Calculated properties

Calculations on the gas-phase silylation VCl4 + SiHCl3 → V(SiCl3)Cl3 + HCl with ωB97X-D3(BJ) yield a distance between the V and Cl atoms of the reacting bond in the first reactant of 2.12 angstrom, a Mayer bond order in reactant 1 of the V–Cl bond involved in the reaction of 1.20, a V Hirshfeld charge (first reactant) of 0.34 e, a R_H–Si (reacting bond in reactant 2) of 1.47 angstrom and a Mayer's bond order for the reacting hydrogen-silicon bond in the second-listed reactant of 0.94.